{"compound": "gaseous MeCN", "system": "name: acetonitrile", "method": "binary-encounter-Bethe (BEB) theory on Hartree-Fock orbitals with an ωB97M-V threshold", "remark": "not checked against measurements", "electron-impact ionization rate coefficient (Maxwellian electrons, kT = 2 eV) [m³/s]": 5.5e-17, "electron-impact ionization rate coefficient (Maxwellian electrons, kT = 3 eV) [m³/s]": 6.2e-16, "electron-impact ionization rate coefficient (Maxwellian electrons, kT = 5 eV) [m³/s]": 5.3e-15, "electron-impact ionization rate coefficient (Maxwellian electrons, kT = 10 eV) [m³/s]": 3.3e-14}
{"compound": "gaseous GeMe3(SiCl3)", "system": "name: trimethyl(trichlorosilyl)germane", "method": "binary-encounter-Bethe (BEB) theory on Hartree-Fock orbitals with an ωB97M-V threshold", "remark": "not checked against measurements", "electron-impact ionization rate coefficient (Maxwellian electrons, kT = 2 eV) [m³/s]": 4.1e-16, "electron-impact ionization rate coefficient (Maxwellian electrons, kT = 3 eV) [m³/s]": 3.8e-15, "electron-impact ionization rate coefficient (Maxwellian electrons, kT = 5 eV) [m³/s]": 2.8e-14, "electron-impact ionization rate coefficient (Maxwellian electrons, kT = 10 eV) [m³/s]": 1.6e-13}
{"compound": "gaseous Hf(NMe2)3(OMe)", "system": "name: tris(dimethylamido)(methoxo)hafnium", "method": "binary-encounter-Bethe (BEB) theory on Hartree-Fock orbitals with an ωB97M-V threshold", "remark": "not checked against measurements; Hartree-Fock's electronic state may differ from DFT's", "electron-impact ionization rate coefficient (Maxwellian electrons, kT = 2 eV) [m³/s]": 1e-15, "electron-impact ionization rate coefficient (Maxwellian electrons, kT = 3 eV) [m³/s]": 6.8e-15, "electron-impact ionization rate coefficient (Maxwellian electrons, kT = 5 eV) [m³/s]": 4.1e-14, "electron-impact ionization rate coefficient (Maxwellian electrons, kT = 10 eV) [m³/s]": 2.1e-13}
{"compound": "gaseous AsH(vinyl)", "system": "name: hydrido(vinyl)arsenic", "method": "binary-encounter-Bethe (BEB) theory on Hartree-Fock orbitals with an ωB97M-V threshold", "remark": "not checked against measurements", "electron-impact ionization rate coefficient (Maxwellian electrons, kT = 2 eV) [m³/s]": 4.7e-16, "electron-impact ionization rate coefficient (Maxwellian electrons, kT = 3 eV) [m³/s]": 3.1e-15, "electron-impact ionization rate coefficient (Maxwellian electrons, kT = 5 eV) [m³/s]": 1.7e-14, "electron-impact ionization rate coefficient (Maxwellian electrons, kT = 10 eV) [m³/s]": 7.4e-14}
{"compound": "gaseous GaCl2(OtBu)", "system": "name: (tert-butoxo)dichlorogallium", "method": "binary-encounter-Bethe (BEB) theory on Hartree-Fock orbitals with an ωB97M-V threshold", "remark": "not checked against measurements", "electron-impact ionization rate coefficient (Maxwellian electrons, kT = 2 eV) [m³/s]": 2.8e-16, "electron-impact ionization rate coefficient (Maxwellian electrons, kT = 3 eV) [m³/s]": 2.8e-15, "electron-impact ionization rate coefficient (Maxwellian electrons, kT = 5 eV) [m³/s]": 2.1e-14, "electron-impact ionization rate coefficient (Maxwellian electrons, kT = 10 eV) [m³/s]": 1.3e-13}
{"compound": "gaseous SbH2Me", "system": "name: dihydrido(methyl)antimony", "method": "binary-encounter-Bethe (BEB) theory on Hartree-Fock orbitals with an ωB97M-V threshold", "remark": "not checked against measurements", "electron-impact ionization rate coefficient (Maxwellian electrons, kT = 2 eV) [m³/s]": 3.9e-16, "electron-impact ionization rate coefficient (Maxwellian electrons, kT = 3 eV) [m³/s]": 2.7e-15, "electron-impact ionization rate coefficient (Maxwellian electrons, kT = 5 eV) [m³/s]": 1.6e-14, "electron-impact ionization rate coefficient (Maxwellian electrons, kT = 10 eV) [m³/s]": 7.1e-14}
{"compound": "gaseous W(NtBu)(NMe2)", "system": "name: (tert-butylimido)(dimethylamido)tungsten", "method": "binary-encounter-Bethe (BEB) theory on Hartree-Fock orbitals with an ωB97M-V threshold", "remark": "not checked against measurements; its ionization threshold is unsure; Hartree-Fock's electronic state may differ from DFT's; a ground state's spin is unsure", "electron-impact ionization rate coefficient (Maxwellian electrons, kT = 2 eV) [m³/s]": 1e-15, "electron-impact ionization rate coefficient (Maxwellian electrons, kT = 3 eV) [m³/s]": 6.4e-15, "electron-impact ionization rate coefficient (Maxwellian electrons, kT = 5 eV) [m³/s]": 3.7e-14, "electron-impact ionization rate coefficient (Maxwellian electrons, kT = 10 eV) [m³/s]": 1.8e-13}
{"compound": "gaseous BI", "system": "name: boron monoiodide", "method": "binary-encounter-Bethe (BEB) theory on Hartree-Fock orbitals with an ωB97M-V threshold", "remark": "not checked against measurements", "electron-impact ionization rate coefficient (Maxwellian electrons, kT = 2 eV) [m³/s]": 3.7e-16, "electron-impact ionization rate coefficient (Maxwellian electrons, kT = 3 eV) [m³/s]": 2.7e-15, "electron-impact ionization rate coefficient (Maxwellian electrons, kT = 5 eV) [m³/s]": 1.5e-14, "electron-impact ionization rate coefficient (Maxwellian electrons, kT = 10 eV) [m³/s]": 6.6e-14}
{"compound": "gaseous COS", "system": "name: carbonyl sulfide", "method": "binary-encounter-Bethe (BEB) theory on Hartree-Fock orbitals with an ωB97M-V threshold", "remark": "not checked against measurements", "electron-impact ionization rate coefficient (Maxwellian electrons, kT = 2 eV) [m³/s]": 1.2e-16, "electron-impact ionization rate coefficient (Maxwellian electrons, kT = 3 eV) [m³/s]": 1e-15, "electron-impact ionization rate coefficient (Maxwellian electrons, kT = 5 eV) [m³/s]": 7e-15, "electron-impact ionization rate coefficient (Maxwellian electrons, kT = 10 eV) [m³/s]": 3.8e-14}
{"compound": "gaseous Mn(CO)2", "system": "name: dicarbonylmanganese", "method": "binary-encounter-Bethe (BEB) theory on Hartree-Fock orbitals with an ωB97M-V threshold", "remark": "not checked against measurements; Hartree-Fock's electronic state may differ from DFT's", "electron-impact ionization rate coefficient (Maxwellian electrons, kT = 2 eV) [m³/s]": 9.6e-16, "electron-impact ionization rate coefficient (Maxwellian electrons, kT = 3 eV) [m³/s]": 4.1e-15, "electron-impact ionization rate coefficient (Maxwellian electrons, kT = 5 eV) [m³/s]": 1.6e-14, "electron-impact ionization rate coefficient (Maxwellian electrons, kT = 10 eV) [m³/s]": 6.6e-14}
{"compound": "gaseous Rh(iPr-amd)(CO)", "system": "name: carbonyl(N,N'-diisopropylacetamidinato)rhodium", "method": "binary-encounter-Bethe (BEB) theory on Hartree-Fock orbitals with an ωB97M-V threshold", "remark": "not checked against measurements; Hartree-Fock's electronic state may differ from DFT's", "electron-impact ionization rate coefficient (Maxwellian electrons, kT = 2 eV) [m³/s]": 1.1e-15, "electron-impact ionization rate coefficient (Maxwellian electrons, kT = 3 eV) [m³/s]": 7.1e-15, "electron-impact ionization rate coefficient (Maxwellian electrons, kT = 5 eV) [m³/s]": 4.2e-14, "electron-impact ionization rate coefficient (Maxwellian electrons, kT = 10 eV) [m³/s]": 2.1e-13}
{"compound": "gaseous WH3", "system": "name: tungsten trihydride", "method": "binary-encounter-Bethe (BEB) theory on Hartree-Fock orbitals with an ωB97M-V threshold", "remark": "not checked against measurements; Hartree-Fock's electronic state may differ from DFT's", "electron-impact ionization rate coefficient (Maxwellian electrons, kT = 2 eV) [m³/s]": 3e-16, "electron-impact ionization rate coefficient (Maxwellian electrons, kT = 3 eV) [m³/s]": 2.2e-15, "electron-impact ionization rate coefficient (Maxwellian electrons, kT = 5 eV) [m³/s]": 1.3e-14, "electron-impact ionization rate coefficient (Maxwellian electrons, kT = 10 eV) [m³/s]": 6e-14}
{"compound": "gaseous SnCl3", "system": "name: tin trichloride", "method": "binary-encounter-Bethe (BEB) theory on Hartree-Fock orbitals with an ωB97M-V threshold", "remark": "not checked against measurements", "electron-impact ionization rate coefficient (Maxwellian electrons, kT = 2 eV) [m³/s]": 2.3e-16, "electron-impact ionization rate coefficient (Maxwellian electrons, kT = 3 eV) [m³/s]": 2.2e-15, "electron-impact ionization rate coefficient (Maxwellian electrons, kT = 5 eV) [m³/s]": 1.6e-14, "electron-impact ionization rate coefficient (Maxwellian electrons, kT = 10 eV) [m³/s]": 8.8e-14}
{"compound": "gaseous nPrOH", "system": "name: 1-propanol", "method": "binary-encounter-Bethe (BEB) theory on Hartree-Fock orbitals with an ωB97M-V threshold", "remark": "not checked against measurements", "electron-impact ionization rate coefficient (Maxwellian electrons, kT = 2 eV) [m³/s]": 1.2e-16, "electron-impact ionization rate coefficient (Maxwellian electrons, kT = 3 eV) [m³/s]": 1.2e-15, "electron-impact ionization rate coefficient (Maxwellian electrons, kT = 5 eV) [m³/s]": 9.7e-15, "electron-impact ionization rate coefficient (Maxwellian electrons, kT = 10 eV) [m³/s]": 5.8e-14}
{"compound": "gaseous TeMe(vinyl)", "system": "name: methyl(vinyl)tellurium", "method": "binary-encounter-Bethe (BEB) theory on Hartree-Fock orbitals with an ωB97M-V threshold", "remark": "not checked against measurements", "electron-impact ionization rate coefficient (Maxwellian electrons, kT = 2 eV) [m³/s]": 9.7e-16, "electron-impact ionization rate coefficient (Maxwellian electrons, kT = 3 eV) [m³/s]": 5.4e-15, "electron-impact ionization rate coefficient (Maxwellian electrons, kT = 5 eV) [m³/s]": 2.6e-14, "electron-impact ionization rate coefficient (Maxwellian electrons, kT = 10 eV) [m³/s]": 1.1e-13}
{"compound": "gaseous SiMe2Cl", "system": "name: chlorodimethylsilicon", "method": "binary-encounter-Bethe (BEB) theory on Hartree-Fock orbitals with an ωB97M-V threshold", "remark": "not checked against measurements", "electron-impact ionization rate coefficient (Maxwellian electrons, kT = 2 eV) [m³/s]": 4.8e-16, "electron-impact ionization rate coefficient (Maxwellian electrons, kT = 3 eV) [m³/s]": 3e-15, "electron-impact ionization rate coefficient (Maxwellian electrons, kT = 5 eV) [m³/s]": 1.8e-14, "electron-impact ionization rate coefficient (Maxwellian electrons, kT = 10 eV) [m³/s]": 8.8e-14}